Simulation summary

amorphous indium zinc oxide with an atomic In:Zn ratio of 5:1, In atom (bonded to 6 O; 3.76 Å from the defect) at interstitial H (charge +1; as a hydroxyl; nearest metals Zn at 2.4 Å, In at 2.7 Å, In at 2.8 Å, In at 3.0 Å and In at 3.5 Å) | LAK on r2SCAN geometries (remark: such values missed their lab check, which had only other elements; a learned potential made the glass) | ¹¹⁵In C_Q -279 MHz
monoclinic O2Zr (P2_1/c, monoclinic), La(Zr)-Va(O) associate, charge 0, spin 1/2, on the O site with 3 Zr at a mean 2.09 Å, about C1 symmetry, nucleus: O with 4 Zr at 2.15 to 2.33 Å, 2.15 Å from the atom with the most spin | HSE | oxygen-17 hyperfine interaction tensor eigenvalue closest to zero -4.78 MHz | intermediate-magnitude principal value of the ¹⁷O hyperfine tensor -5.17 MHz | principal component of A(¹⁷O) with the largest absolute value -18.9 MHz | core-polarisation term of the isotropic ¹⁷O HFCC 2.52 MHz
the reaction NiCl2* → NiCl* + Cl* on Ni/Si-terminated NiSi(111) precovered with 2.6 H per nm², 1.16 nm² cell | optB88-vdW//rev-vdW-DF2 (remark: this method puts whole depositions too far uphill; the layer rearranges into a higher form than its reference, and a lower one may exist; it may split as it lands) | reaction energy with each species adsorbed separately -0.21 eV
zircon-type HfO4Si, Al(Si)-Ti(Hf) associate, charge +1, spin 1, about C1 symmetry, nucleus: O with 1 Si at 1.65 Å, 1 Hf at 2.18 Å and 1 Ti at 2.29 Å, 4.03 Å from the atom with the most spin | HSE | oxygen-17 hyperfine interaction tensor eigenvalue closest to zero -5.92 MHz | intermediate-magnitude principal value of the ¹⁷O hyperfine tensor -7.12 MHz | principal component of A(¹⁷O) with the largest absolute value -86.8 MHz | core-polarisation term of the isotropic ¹⁷O HFCC 22.6 MHz
outward hopping of H atoms at the CoSi(100) surface with Co/Si termination, 1.3 H atoms/nm², from the lowest-energy site at a depth of 2.15–4.3 Å to the lowest-energy site within 2.15 Å below the surface | rev-vdW-DF2 (remark: not checked against measurements; not the effective barrier, as the route passes a lower minimum that would trap the atom) | transition-state energy relative to the initial state, excluding zero-point energy 0.31 eV
amorphous HfF4, reaction Hf(NMe2)3* + F* + HNMe2(g) → Hf(NMe2)4* + HF(g) at a top Hf atom (originally bonded to 6 F), 1.39 nm² cell | RPBE//r2SCAN+rVV10 (remark: not checked against measurements; a state may be metastable; one site of one small amorphous model) | energy change on ligand uptake 0.78 eV
amorphous indium gallium oxide with an atomic In:Ga ratio of 1:5, O atom (bonded to 1 In and 2 Ga; 2.89 Å from the defect) at an O vacancy holding one H (charge -1; as H on metal; the missing O was bonded to 3 Ga; nearest metals Ga at 1.8 Å, Ga at 1.8 Å, Ga at 2.0 Å, Ga at 3.3 Å and Ga at 3.6 Å) | r²SCAN (remark: such values missed their lab check; a learned potential made the glass; metals trap two of the electrons, and in HSE06 such forms are almost never as stable as charge +1) | oxygen-17 quadrupolar coupling C_Q 4.54 MHz | electric field gradient asymmetry parameter 0.37
α-cristobalite SiO2(101) with a single-silanol density of 4.9 nm⁻², gain peak (mostly the O-H stretch of OH bonded to Hf and Si) in the infrared difference spectrum (after less before, reacting groups only, field normal to the surface, 20 cm-1 line width) of the step Hf-O-H* + SiMe3(NMe2) → Hf-O-SiMe3* + HNMe2 (earlier: HfCl4 binds at O-H and loses Cl as HCl, then H2O replaces the grafted group's Cl with OH, releasing HCl (three times)), cell covering 1.6 square nanometres | r2SCAN+rVV10 (remark: such values missed their lab check in r2SCAN+rVV10; the product may have lower forms) | harmonic wavenumber 3712 cm⁻¹
Y on Hf's site in a stack of amorphous HfO2 between TiN(001) electrodes with 5.2 more O per nm², 2.8 Å from the electrode's outer plane at interface 1, at a site bonded to 1 N + 7 O, 8.6×10¹³ per cm² | r²SCAN (remark: one site in one model; only its sign was checked against measurements) | shift of the metal/oxide barrier for electrons (positive toward higher effective work function) 0.12 eV
isolated Ti adatom on strained Rh(111) (in-plane ε_xx = ε_yy = −1.5%) | GGA-PBEsol (remark: the same calculation in r2SCAN+rVV10 missed its lab check on metal adatoms) | E_ad, free-atom reference (negative for exothermic adsorption) -6.990 eV
an extra Rh atom in amorphous In2O3, charge -1, Fermi level at mid-gap, mean over cells' lowest sites | DD-PBE0 on r2SCAN geometries (remark: not checked against measurements; a learned potential made the glass; charge or spin leaves the guest in some cells; an electronic state is unsure) | solution energy relative to an isolated Rh atom -2.33 eV
TiBr2* dissociation to TiBr* and Br* on C54-phase TiSi2(131) with mixed Si/Ti termination (indexed with a < b < c) | RPBE//rev-vdW-DF2 (remark: the saddle has no imaginary mode on a rigid slab) | barrier height from the adsorbed reactant to the transition state 0.97 eV
InSb (F-43m) with Zn on 6.25% of the In sites (9.0×10²⁰ cm⁻³), periodic array of neutral dopants, at the undoped r2SCAN+rVV10 lattice, no spin-orbit coupling | TASK on r2SCAN geometries (remark: not checked against measurements) | Fermi level position below the valence band maximum 0.315 eV | conduction band minimum relative to the Fermi level 0.747 eV
3C-CSi (F-43m, cubic), C(Si)-H(i) associate, 3C polytype, charge 0, spin 1/2, about C3v symmetry, nucleus: C with 4 Si at 1.88 to 1.89 Å, 5.07 Å from the atom with the most spin | HSE | ¹³C hyperfine A-tensor eigenvalue closest to zero 6.86 MHz | intermediate-magnitude principal value of the ¹³C hyperfine tensor 6.86 MHz | principal ¹³C hyperfine coupling constant of largest magnitude 7.34 MHz | core polarisation term of the ¹³C isotropic HFCC 0.09 MHz
dissociation of adsorbed CH3CH2OH into adsorbed CH2CH2OH and H on C6H6-precovered Mo(110) (1.7 C6H6 per nm²), 1.75 nm² of surface per periodic cell | rev-vdW-DF2 (remark: this method missed its lab check on clean surfaces' barriers) | barrier height from the adsorbed reactant to the transition state 0.68 eV | E_TS − E(separately adsorbed products) 1.20 eV
amorphous Ga2O3, O atom (bonded to 3 Ga; 3.86 Å from the defect) at interstitial H (charge -1; as a hydroxyl; nearest metals Ga at 2.4 Å, Ga at 2.5 Å, Ga at 2.8 Å, Ga at 3.0 Å and Ga at 3.0 Å) | LAK on r2SCAN geometries (remark: such values missed their lab check; a learned potential made the glass; metals trap two of the electrons; includes a lasting rearrangement of the glass) | oxygen-17 quadrupolar coupling C_Q 5.69 MHz
In2O3(111) (bixbyite, clean surface), surface In atom (bonded to 5 O, and to Cl of the adsorbate; 1.3 Å below the adsorbate-free surface's top heavy atom) beside reacted TaCl5 (split into Cl4Ta (on In and O) and Cl (on In)), θ = 0.56 nm⁻² | r2SCAN+rVV10 (remark: other products may be lower) | shortest In–O bond length 2.09 angstrom | longest In-O bond distance 2.28 angstrom | In–Cl bond length to the adsorbate 2.51 angstrom
unfunctionalized TiN(100), ordered monolayer of the thiol C6H5F9S (R-SH → RS* + ½ H2, R = 1H,1H,2H,2H-perfluorohexyl), surface density 3.74 molecules per nm², 2 in each cell | optB88-vdW on rev-vdW-DF2 geometries (remark: not checked against measurements) | grafting energy per molecule from the vapour onto the ungrafted surface (favourable when negative) -1.91 eV
sapphire (Al2O3), C(Al)-Zn(Al) associate, charge +2, spin 1, about C1 symmetry, nucleus: O with 3 Al at 1.79 to 1.88 Å, 2.51 Å from the atom with the most spin | PBEsol on HSE06 geometries | ¹⁷O hyperfine coupling (A_xx + A_yy + A_zz)/3 -8.47 MHz | A_dip(¹⁷O) (A∥ = A_iso + 2A_dip) -8.02 MHz | nuclear quadrupole coupling constant of ¹⁷O 2.67 MHz | spin-up minus spin-down electron count in the atom's Voronoi cell 0.146 electrons
palladium silicide Pd2Si (P-62m, hexagonal), interstitial Ni diffusion | RPBE on r2SCAN geometries (remark: not checked against measurements; the whole cell distorts, so it may depend on the cell's size) | in-plane migration barrier, (001) plane 1.53 eV | migration barrier in all three dimensions 2.64 eV | solution energy at the highest saddle point, relative to bulk Ni 1.89 eV
otherwise clean GaP(110), reaction H* + H* → H2(g) (recombinative desorption) at two bonded surface atoms (Ga-H and P-H), calculated in a cell of 1.25 square nanometers | r2SCAN+rVV10 (remark: charges from the smooth valence density) | effective Bader charge at the TS geometry of the P atom taking part in the reaction -0.71 e | effective Bader charge at the TS geometry of the Ga atom taking part in the reaction 0.88 e
vapor-phase protolysis CpRh(CH2=CH2)2 + PH3 → Rh(C2H4)2(PH2) + CpH | PBE0-D3(BJ)//ωB97X-D3(BJ) (remark: the same calculation in ωB97M-V missed its lab check on activation energies) | activation enthalpy ΔH‡ at 298 K for the singlet pathway from isolated reactants 113.8 kJ mol⁻¹
HfZrO4 (P21), Au on Hf's site, an ordered alloy | HSE | shortest Au–O separation, defect charge +1 1.97 angstrom | gold displacement from the lattice site in the +1 charge state 0.33 angstrom | shortest Au–O separation, defect charge 0 1.99 angstrom | gold displacement from the lattice site in the 0 charge state 0.30 angstrom | shortest Au–O separation, defect charge -1 1.98 angstrom | gold displacement from the lattice site in the -1 charge state 0.27 angstrom
single Bi adatom on the Au(100) surface | r2SCAN+rVV10 | adatom–Au bond length (shortest) at the lowest-barrier diffusion transition state 2.63 angstrom | adatom height at the transition state of the easiest hop, relative to the clean surface's outermost atom 2.02 angstrom | q_Bader at the saddle point of the easiest hop 0.54 e | absolute Hirshfeld spin moment of the adatom at the saddle point of the easiest hop 0.00 μ_B
amorphous indium gallium oxide with an atomic In:Ga ratio of 1:2, O atom (bonded to 2 In and 1 Ga; 2.57 Å from the defect) at an O vacancy holding one H (charge +1; as H on metal; the missing O was bonded to 1 In and 3 Ga; nearest metals Ga at 1.9 Å, Ga at 1.9 Å, Ga at 2.2 Å, In at 2.3 Å and Ga at 3.4 Å) | LAK on r2SCAN geometries (remark: such values missed their lab check; a learned potential made the glass) | oxygen-17 quadrupolar coupling C_Q -3.90 MHz
In-Ga-Zn oxide (amorphous, 1:4:1 metal atomic ratio), O atom (bonded to 1 In, 2 Ga and 1 Zn; 3.84 Å from the defect) at an O vacancy with one H 2.5 Å away (charge +1; as H on metal; the missing O was bonded to 3 Ga; the metals nearest to the vacant site are Ga at 1.8 Å, Ga at 2.2 Å, Ga at 2.3 Å, Zn at 2.8 Å and Ga at 3.1 Å) | r²SCAN (remark: not checked against measurements; a learned potential made the glass; without the cell's charged background, about 0.2 eV higher per unit of positive charge; with the core hole its sign may differ) | O 1s binding energy shift in the initial-state approximation, relative to the O mean in the pristine film 0.10 eV | change in the atom's initial-state O 1s binding energy on introducing the defect -0.20 eV
zinc-blende GaAs (F-43m), vacancy of Ga next to interstitial H, in its lowest form at each charge | HSE (remark: the spin is unsure) | defect relaxation volume for q = 0 -4.9 Å³ | slope of the defect formation energy versus biaxial strain in the (001) plane (tensile positive) for charge state 0 25 meV/% | minimum ∂E_form/∂ε over orientations, uniaxial tension along [110] with lateral relaxation, charge state 0 -5 meV/% | rate of change of the formation energy with uniaxial-stress tensile strain along [110], q = 0, highest value over orientations 30 meV/%
hydroxylated monoclinic HfO2(-111), with 2.3 terminal OH and 2.3 bridging OH per nm², C atom (bonded to 3 H and Zn) of intact adsorbed ZnMe2, coverage 0.76 per nm² | r2SCAN on r2SCAN+rVV10 geometries | Bader effective charge of carbon in the ground state -0.43 e | net Bader charge of the core-ionized carbon atom, core-hole charge included -1.22 e | Bader electrons gained by the adsorbate upon core-hole creation (overestimates the charge transfer) 0.16
pristine Al(111), O atom (bonded to C and Si; O-C 1.44 Å, O-Si 1.61 Å; one of 2 alike) of intact adsorbed Si(OEt)4, θ = 0.91 nm⁻² | PBEsol ΔSCF on r2SCAN+rVV10 geometries (remark: its lab check passed, but had no case like this; the hole is probably overscreened in this small cell) | O 1s binding energy (referenced to the Fermi level, calibrated to one measured line) 533.60 eV
Tm-doped polar orthorhombic HfO2 (Pca2₁) with Tm on 12.5% of cation sites and charge-compensating vacancies on 3.12% of O sites, stress-free, one Hf28Tm4O62 SQS, homogeneous ferroelectric reversal along the tetragonal-mediated path | HSE06 on r2SCAN+rVV10 geometries (remark: 4f levels left out) | calculated band gap (at the transition state) 5.65 eV
amorphous In-Ga-Zn oxide (In:Ga:Zn = 1:3:6), Zn atom (bonded to 4 O; 2.42 Å from the defect) at interstitial H (charge -1; as a hydroxyl; nearest metals Zn at 2.4 Å, Ga at 2.4 Å, Ga at 2.6 Å, Ga at 2.8 Å and Zn at 3.1 Å) | LAK on r2SCAN geometries (remark: such values missed their lab check; a learned potential made the glass; metals trap two of the electrons, and in HSE06 such forms are almost never as stable as charge +1; the sign means little, as η is near 1) | QCC C_Q for Zn-67 19.4 MHz
Si0.5Ge0.5(100)-(2×1), with one Cl on each dimer atom, etch step H(g) → H (on the site's neighbour Si), with the surface's Ge-Si parted (the first reaction of H• near the Ge-Si back bond of (*Si)2(*SiCl)GeCl), near the site: one Si that starts bonded to Si at 2.34, Ge at 2.39, Ge at 2.40 and Ge at 2.40 Å, 1.22 nm² cell | HSE06-D3(BJ)//r2SCAN+rVV10 (remark: its k-points omit Γ, so the gap may be too wide; one random arrangement of the alloy; the saddle may be that of another motion) | calculated thin-slab bandgap (transition state, surface states included) 1.89 eV